BaCaNb2O6 (Fm-3m) was studied in MACE-MPA-0 (machine-learned potential), where its longitudinal wave velocity of the polycrystalline aggregate equals 6.861 km/s, its transverse sound velocity vt of the polycrystalline aggregate equals 3.518 km/s and its Debye characteristic temperature from elastic data equals 489.9 K.